Computed values

When the Sc_Ca defect (8-fold site) in NiCa4O6 in R-3c (doped with 12.5% scandium) is calculated with WC, the calculated max. energy gap near EF is 1.607 eV and the calculated HOMO-LUMO gap is 0.173 eV. We ran DD-RSH-CAM on the Ca_Na defect in Na2CsH3 in Immm (1/18 substitution) and found that its calculated max. energy gap near EF is 3.884 eV, its calculated HOMO-LUMO gap is 1.066 eV, its total magnetic moment per cell is 1 Bohr magnetons and its maximum local spin moment is 0.062 Bohr magnetons.